Task: estimate the r²SCAN+rVV10 result for Al11O15N (Cm).
Answer: volume per atom 9.1 A^3/atom

Task: estimate the r²SCAN result for Ti3SiN (Cmcm).
Answer: D_calc 4.74 g/cc, energy above the convex hull of competing phases -38 meV atom⁻¹, atomisation energy per atom 5.99 eV atom⁻¹ and N(EF) 0.46 per eV per atom

Q: What does the RPA on the bulk modulus (on r²SCAN's orbitals) give for Al2Zn3Te6 (R3)?
A: The B_RPA is 38.6 GPa.

Q: What does r²SCAN give for CsLiZnO2 (C2/c)?
A: The volume per atom is 14.7 A^3/atom.